Computed values

## trigonal yttrium oxide fluoride
an optimally tuned hybrid (PBE-based, with a spin-orbit correction) results
calculated energy difference ΔEg between the smallest direct and fundamental band gaps using the optimally tuned (OT) hybrid: 0.00 eV

## rocksaline MgMoN2
an optimally tuned hybrid (PBE-based, with a spin-orbit correction) results
calculated energy difference ΔEg between the smallest direct and fundamental band gaps using the optimally tuned (OT) hybrid: 0.91 eV

## Bi7Ta3O18 (P1)
an optimally tuned hybrid (PBE-based, with a spin-orbit correction) results
calculated energy difference ΔEg between the smallest direct and fundamental band gaps using the optimally tuned (OT) hybrid: 0.16 eV

## wurtzite-stannite Li2CdGeS4
an optimally tuned hybrid (PBE-based, with a spin-orbit correction) results
calculated energy difference ΔEg between the smallest direct and fundamental band gaps using the optimally tuned (OT) hybrid: 0.00 eV

## MgBeSi2P4 (I-4)
an optimally tuned hybrid (PBE-based) results
calculated energy difference ΔEg between the smallest direct and fundamental band gaps using the optimally tuned (OT) hybrid: 0.00 eV
optimally tuned short-range exact-exchange fraction: 24.6 %
spatial spread of the Wannier orbital on which the hybrid functional is tuned: 2.75 Å²

## BaGaF5 (P212121)
an optimally tuned hybrid (PBE-based, with a spin-orbit correction) results
calculated energy difference ΔEg between the smallest direct and fundamental band gaps using the optimally tuned (OT) hybrid: 0.00 eV

## burnt lime (CaO)
an optimally tuned hybrid (PBE-based) results
calculated energy difference ΔEg between the smallest direct and fundamental band gaps using the optimally tuned (OT) hybrid: 0.44 eV
optimally tuned short-range exact-exchange fraction: 28.0 %
spatial spread of the Wannier orbital on which the hybrid functional is tuned: 1.14 Å²

## CuZn2AlTe4 (I-42m)
an optimally tuned hybrid (PBE-based, with a spin-orbit correction) results
calculated energy difference ΔEg between the smallest direct and fundamental band gaps using the optimally tuned (OT) hybrid: 0.00 eV

## sulvanite-type copper vanadium telluride (P-43m)
an optimally tuned hybrid (PBE-based, with a spin-orbit correction) results
calculated energy difference ΔEg between the smallest direct and fundamental band gaps using the optimally tuned (OT) hybrid: 0.35 eV

## pentafluorophosphorane (PF5) (P6_3/mmc)
an optimally tuned hybrid (PBE-based) results
calculated energy difference ΔEg between the smallest direct and fundamental band gaps using the optimally tuned (OT) hybrid: 0.00 eV
optimally tuned short-range exact-exchange fraction: 56.1 %
spatial spread of the Wannier orbital on which the hybrid functional is tuned: 2.95 Å²

## perovskite potassium trifluoromagnesate (Pm-3m)
an optimally tuned hybrid (PBE-based) results
calculated energy difference ΔEg between the smallest direct and fundamental band gaps using the optimally tuned (OT) hybrid: 0.29 eV
optimally tuned short-range exact-exchange fraction: 46.5 %
spatial spread of the Wannier orbital on which the hybrid functional is tuned: 0.66 Å²

## BaTiOF4 (Pbcm)
an optimally tuned hybrid (PBE-based, with a spin-orbit correction) results
calculated energy difference ΔEg between the smallest direct and fundamental band gaps using the optimally tuned (OT) hybrid: 0.00 eV

## boron subarsenide (B6As) (R-3m)
an optimally tuned hybrid (PBE-based, with a spin-orbit correction) results
calculated energy difference ΔEg between the smallest direct and fundamental band gaps using the optimally tuned (OT) hybrid: 0.12 eV

## barium hexafluoridoplatinate(IV) (BaPtF6) (R-3)
an optimally tuned hybrid (PBE-based, with a spin-orbit correction) results
calculated energy difference ΔEg between the smallest direct and fundamental band gaps using the optimally tuned (OT) hybrid: 0.11 eV

## Mg2SnGeN4 (Pc)
an optimally tuned hybrid (PBE-based, with a spin-orbit correction) results
calculated energy difference ΔEg between the smallest direct and fundamental band gaps using the optimally tuned (OT) hybrid: 0.00 eV

## Ag3PSe4 (Pmn2_1)
an optimally tuned hybrid (PBE-based, with a spin-orbit correction) results
calculated energy difference ΔEg between the smallest direct and fundamental band gaps using the optimally tuned (OT) hybrid: 0.11 eV

## yttrium trinitrate (Y(NO3)3) (P2_1/c)
an optimally tuned hybrid (PBE-based, with a spin-orbit correction) results
calculated energy difference ΔEg between the smallest direct and fundamental band gaps using the optimally tuned (OT) hybrid: 0.00 eV

## Ba3Ti2O7 (Fmm2)
an optimally tuned hybrid (PBE-based, with a spin-orbit correction) results
calculated energy difference ΔEg between the smallest direct and fundamental band gaps using the optimally tuned (OT) hybrid: 0.12 eV

## SrZn2N2 (P-3m1)
an optimally tuned hybrid (PBE-based, with a spin-orbit correction) results
calculated energy difference ΔEg between the smallest direct and fundamental band gaps using the optimally tuned (OT) hybrid: 0.00 eV

## chalcopyrite ZnSnP2 (I-42d)
an optimally tuned hybrid (PBE-based, with a spin-orbit correction) results
calculated energy difference ΔEg between the smallest direct and fundamental band gaps using the optimally tuned (OT) hybrid: 0.00 eV

## calcite-type scandium orthoborate
an optimally tuned hybrid (PBE-based) results
calculated energy difference ΔEg between the smallest direct and fundamental band gaps using the optimally tuned (OT) hybrid: 0.00 eV
optimally tuned short-range exact-exchange fraction: 32.0 %
spatial spread of the Wannier orbital on which the hybrid functional is tuned: 0.92 Å²

## Ruddlesden-Popper distrontium titanate
an optimally tuned hybrid (PBE-based, with a spin-orbit correction) results
calculated energy difference ΔEg between the smallest direct and fundamental band gaps using the optimally tuned (OT) hybrid: 0.16 eV

## magnesium carbodiimide (MgCN2) (R-3m)
an optimally tuned hybrid (PBE-based) results
calculated energy difference ΔEg between the smallest direct and fundamental band gaps using the optimally tuned (OT) hybrid: 0.80 eV
optimally tuned short-range exact-exchange fraction: 36.4 %
spatial spread of the Wannier orbital on which the hybrid functional is tuned: 3.23 Å²

## Ga2Si2O7 (P2_1/c)
an optimally tuned hybrid (PBE-based, with a spin-orbit correction) results
calculated energy difference ΔEg between the smallest direct and fundamental band gaps using the optimally tuned (OT) hybrid: 0.03 eV